DFT results

According to PBEsol ΔSCF on r²SCAN+rVV10 geometries, a surface Ta atom (bonded to 3 N, and to Cl and Mo of the adsorbate; level with the adsorbate-free surface's top heavy atom) beside reacted MoCl5 (split into Cl2Mo (on Ta) and 3 × Cl (on Ta)) on bare θ-TaN(0001), ending in Ta (coverage 1.12 × 10¹⁴ cm⁻²) (remark: its lab check passed, but had no case like this; the surface is metastable, as it has a lower form; its calibration, in a metal, may not carry over; other products may be lower) has a Ta 4f7/2 BE (vs. E_F, one-point calibration to experiment) of 22.52 eV.